| formula | space group | system | expt. | method | remark | result |
|---|---|---|---|---|---|---|
| YHfN2 | P4/mmm, no. 123 | same cell size and shape as LaHfN2 | - | SCAN | - | electronic DOS in a window of about ±0.2 eV centered on the Fermi energy 0.227 states/eV per atom; Fermi velocity averaged over the Fermi surface 8.694 10⁵ m/s |
| TiSeN2S | I-4m2, no. 119 | same cell size and shape as HfSeN2S | - | r2SCAN | - | electronic DOS in a window of about ±0.2 eV centered on the Fermi energy 0.689 states/eV per atom |
| CeB6 | Pm-3m, no. 221 | - | - | WC | doubtful | electronic DOS in a window of about ±0.2 eV centered on the Fermi energy 0.723 states/eV per atom; spin polarisation of the electronic states near the Fermi level 59.05 % |
| PbSnNF | - | sheet, +2.4% biaxial strain in its plane | - | WC | doubtful: it relaxed to a cell whose proportions differ from the given one's by over 8% | electronic DOS in a window of about ±0.2 eV centered on the Fermi energy 0.488 states/eV per atom; ΔE vs. the undeformed cell 6.138 meV/atom; avg. in-plane σ2D (tension > 0) 1.047 N/m |
| Nb4Ga3Al | Pmmm, no. 47 | - | - | PBEsol | - | electronic DOS in a window of about ±0.2 eV centered on the Fermi energy 0.541 states/eV per atom |
| In2CO | R-3m, no. 166 | - | - | PBEsol | - | electronic DOS in a window of about ±0.2 eV centered on the Fermi energy 0.201 states/eV per atom; Fermi velocity averaged over the Fermi surface 4.936 10⁵ m/s |
| NaFeO2 | R-3m, no. 166 | uniaxial strain ε = +0.8% along [0001] | unstrained NaFeO2 (β, Pna21): ordered moment 4.2 μB (for Fe, 290 K) | LDA | - | electronic DOS in a window of about ±0.2 eV centered on the Fermi energy 0.878 states/eV per atom; Fermi velocity averaged over the Fermi surface 0.503 10⁵ m/s; spin polarisation of the electronic states near the Fermi level -100 %; largest atomic spin magnetic moment 0.850 Bohr magnetons; ΔE vs. the undeformed cell 0.424 meV/atom; applied uniaxial stress (σ > 0 for tension) 1.649 GPa |
| HfRuMoN3 | I4mm, no. 107 | at a pressure of 8 GPa | - | revPBE | - | electronic DOS in a window of about ±0.2 eV centered on the Fermi energy 0.798 states/eV per atom |
| V6FeGe | Pm-3, no. 200 | - | - | AM05 | - | electronic DOS in a window of about ±0.2 eV centered on the Fermi energy 0.923 states/eV per atom |
| Ta2W3N5 | Cm, no. 8 | ε_biax = -1.5% in the (010) plane | - | r2SCAN | - | electronic DOS in a window of about ±0.2 eV centered on the Fermi energy 0.417 states/eV per atom; ΔE vs. the undeformed cell 12.49 meV/atom; average in-plane stress (tensile positive) -12.69 GPa |
| NbCr2C3 | P-62m, no. 189 | at a pressure of 10 GPa | - | r2SCAN | - | electronic DOS in a window of about ±0.2 eV centered on the Fermi energy 0.530 states/eV per atom |
| B2 NiTi | - | - | - | LAK | - | electronic DOS in a window of about ±0.2 eV centered on the Fermi energy 1.252 states/eV per atom; Fermi velocity averaged over the Fermi surface 3.585 10⁵ m/s |
| PbZnSe2 | R-3m, no. 166 | at a pressure of 1 GPa | - | r2SCAN+D3(BJ) | - | electronic DOS in a window of about ±0.2 eV centered on the Fermi energy 0.027 states/eV per atom |
| HfZr2Ti2N5 | R3m, no. 160 | under biaxial strain of +1.5% in the (0001) plane, other dimensions fixed | - | PBE | - | electronic DOS in a window of about ±0.2 eV centered on the Fermi energy 0.389 states/eV per atom |
| MnVO3 | R-3 | at 6 GPa | - | PBE | doubtful | electronic DOS in a window of about ±0.2 eV centered on the Fermi energy 0.384 states/eV per atom; spin polarisation of the electronic states near the Fermi level -62.07 % |
| Cd3Bi2 | Pn-3m, no. 224 | - | - | PBEsol | doubtful | electronic DOS in a window of about ±0.2 eV centered on the Fermi energy 0.403 states/eV per atom |